We ran r2SCAN meta-GGA on the (110) face of Fe$_2$AlSi [P4/mmm, no. 123] (d$_{slab}$ = 3.9 Å) and found that its mean nearest-neighbour distance is 2.438 Å, its film thickness measured between the outermost atomic centers is 2.784 Å and its minimum interatomic distance is 2.403 Å.

When the (100) face of K$_2$CuVSe$_4$ [Fddd, no. 70] (d$_{slab}$ = 4.2 Å) is calculated with r2SCAN meta-GGA, the mean nearest-neighbour distance is 2.568 Å, the film thickness measured between the outermost atomic centers is 4.952 Å and the minimum interatomic distance is 2.282 Å.

When the (110) surface of RuPd5GeSi2 [Amm2] (5.2 Å film) is calculated with r2SCAN meta-GGA, the mean nearest-neighbour distance is 2.354 Å, the film thickness measured between the outermost atomic centers is 4.365 Å and the minimum interatomic distance is 2.272 Å.

We ran HSE06 hybrid DFT on the (11$\bar{2}$0) face of CsScS$_2$ [R3m, no. 160] (d$_{slab}$ = 5.7 Å) and found that its mean nearest-neighbour distance is 2.692 Å, its film thickness measured between the outermost atomic centers is 5.388 Å and its minimum interatomic distance is 2.401 Å.

We ran HSE06 hybrid DFT on the (010) face of In$_3$Al$_2$N$_2$P$_3$ [Imm2, no. 44] (d$_{slab}$ = 5.8 Å) and found that its mean nearest-neighbour distance is 2.225 Å, its film thickness measured between the outermost atomic centers is 4.529 Å and its minimum interatomic distance is 1.951 Å.

We ran r2SCAN meta-GGA on the (010) surface of Au6Ag5Ge [C2/m] (13.0 Å film) and found that its mean nearest-neighbour distance is 2.797 Å, its film thickness measured between the outermost atomic centers is 11.61 Å and its minimum interatomic distance is 2.615 Å.

We ran HSE06 hybrid DFT on the (001) surface of K2OsBr6 [C2/m] (11.9 Å film) and found that its mean nearest-neighbour distance is 2.689 Å, its film thickness measured between the outermost atomic centers is 9.603 Å and its minimum interatomic distance is 2.442 Å.

When the (110) face of InSn$_2$Se$_4$ [I$\bar{4}$2d, no. 122] (d$_{slab}$ = 10.4 Å) is calculated with r2SCAN meta-GGA, the mean nearest-neighbour distance is 2.673 Å, the film thickness measured between the outermost atomic centers is 9.531 Å and the minimum interatomic distance is 2.604 Å.